{"compound": "Ba15MnP48", "space_group": "P1", "method": "r²SCAN+rVV10", "shear modulus [GPa]": 25, "Young's modulus E [GPa]": 64}
{"compound": "olivine LiInGeO4", "method": "DFT-r2SCAN", "shear modulus [GPa]": 57, "Young's modulus E [GPa]": 144}